[HSE06 hybrid DFT] w-AlN, Ge_Al-S_N pair, charge +1, spin 1/2, about Cs symmetry, nucleus: N with 3 Al at 1.89 to 1.91 Å and 1 Ge at 1.91 Å, 1.91 Å from the atom with the most spin (remark: this charge is never the stable one): ¹⁴N A-tensor eigenvalue of smallest magnitude = 36.5 MHz, nitrogen-14 hyperfine interaction tensor eigenvalue with the middle absolute value = 36.8 MHz, A(¹⁴N) principal value (largest in magnitude) = 50.1 MHz, core-polarization contribution to the ¹⁴N isotropic hyperfine coupling constant = -3.72 MHz
[HSE06 hybrid DFT] wurtzite GaN (P6₃mc), Zn_Ga-Zn_Ga pair, charge 0, spin 1, about Cs symmetry, nucleus: N with 3 Ga at 1.92 to 1.94 Å and 1 Zn at 2.02 Å, 3.21 Å from the atom with the most spin, mean of 2 alike (remark: probably depends on the cell's size): ¹⁴N A-tensor eigenvalue of smallest magnitude = 1.02 MHz, nitrogen-14 hyperfine interaction tensor eigenvalue with the middle absolute value = 2.77 MHz, A(¹⁴N) principal value (largest in magnitude) = 10.6 MHz, core-polarization contribution to the ¹⁴N isotropic hyperfine coupling constant = -3.83 MHz